| crystal | space group | theory | shear modulus [GPa] | Young's modulus [GPa] | measured |
|---|---|---|---|---|---|
| ScOBr | P2<sub>1</sub>3 | r²SCAN+D4 | 47 | 122 | - |
| Re<sub>2</sub>FeN<sub>3</sub> | P4/mmm | r2SCAN | 192 | 482 | - |
| FeO | P4<sub>2</sub>/mmc | r²SCAN+U | 26 | 72 | FeO (cubic, Fm-3m): shear modulus 46.8 GPa (single crystal, isotropic average, zero-pressure intercept of linear fit below 4.7 GPa, GHz ultrasonic interferometry) |
| Sn<sub>13</sub>Fe<sub>4</sub>La<sub>3</sub> | Pm-3n | r2SCAN | 34 | 87 | - |